The etch step (*N)SiF3 + HF(g) → *NH + SiF4(g) (HF breaking the last Si-N back bond; once the site has reacted with 2 HF; the site also has a dative bond) on β-Si3N4(0001) surface with 6.0 NH2 and 6.0 NH groups per nm² (simulation cell with a 1.50 nm² cross-section parallel to the surface) was studied in r²SCAN+rVV10 (remark: not checked against measurements; other bonds change too; the by-product is still bonded; the reference surface relaxed to a lower form), where its energy of the adsorbed products relative to the separated reactants, before desorption equals -1.43 eV and its product desorption energy equals 0.83 eV. S on Si's site next to interstitial Ni in diamond cubic Si (space group Fd-3m) (charge +1, spin 1/2, about C1 symmetry, nucleus: Si with 4 Si at 2.35 to 2.37 Å, 4.79 Å from the atom with the most spin) was studied in r²SCAN on HSE06 geometries (remark: the isotropic part lacks core polarization), where its ²⁹Si isotropic hyperfine coupling constant equals -38.8 MHz and its anisotropic ²⁹Si hyperfine constant b (A∥ = a + 2b) equals -2.54 MHz.